According to DFT-HSE06, AlNb2Sc (P4/mmm, no. 123) has an atomic volume of 18.3 Å^3/atom.

According to DFT-r2SCAN, Pt3PdTe4 (C2/m, no. 12) has an atomic volume of 21.9 Å^3/atom.

According to SevenNet-0 (machine-learned potential), ordered PbSe0.8Te0.2 (C2/m, no. 12) (uniaxial [001] strain of +1.5%) has an atomic volume of 31.3 Å^3/atom.

According to r²SCAN+D3(BJ), LiInO2 (I-42d) has an atomic volume of 12.6 Å^3/atom.